Within mBJ, PbSe2O5 (space group P2_1/c, #14) is found to have an effective mass of electrons of 1.59 m₀.

Within SCAN, δ-TiN (ε_biax = +3.6% in the (001) plane) (remark: without LO-TO splitting) is found to have a maximum zone-center phonon frequency (no LO-TO splitting) of 563 cm-1.

SiGe (space group Imm2) (+1.6% uniaxial strain along [100]) was studied in PW91, where its calculated direct band gap equals 0.339 eV.

Within DFT (PBEsol), SnSi5Ge5C (space group Cm, #8) is found to have a lattice parameter a of 12.71 Å, a cell length b of 3.869 Å, a c lattice constant of 10.93 Å, a density ρ of 4.331 g/cc, a mean distance to the closest neighbouring atom of 2.254 Å and a conventional unit cell angle β of 115.2 degrees.

Ir2Cu (space group Fm-3m, #225) was studied in SevenNet-0 (machine-learned potential), where its lowest optical phonon frequency at Γ (imaginary shown as negative) equals 63.01 cm-1.

Within DFT-LDA, MgMnS2 (space group P-4m2, #115) is found to have a net magnetic moment μ of 0.00 μ_B/atom.

Within DFT (PBEsol), TaTiSi2 (space group Cmmm, #65) is found to have an average DOS within approximately ±0.2 eV of the Fermi level of 0.547 states/eV per atom.

ZnGa2Se4 (space group Aem2, #39) was studied in optB86b-vdW (remark: doubtful: it includes the strain energy of another functional's geometry), where its total energy with respect to the I-4-ordered phase equals 10.96 meV/atom.